Computed values

r²SCAN+rVV10 run on hydroxylated wurtzite ZnO(0001), with 5.6 bridging OH per nm², surface Zn atom (bonded to 3 O, and to N of the adsorbate; 1.3 Å below the adsorbate-free surface's top heavy atom) beside intact adsorbed trisilylamine, coverage 0.92 per nm² (remark: the slab has an unscreened polarization field; at best metastable, as a reacted form is lower; a bond of the surface opens) finished: length of the shortest zinc–oxygen bond = 1.95 angstrom, maximum bond distance r_max(Zn–O) = 1.98 angstrom, length of the Zn-N bond to the adsorbed species = 2.14 angstrom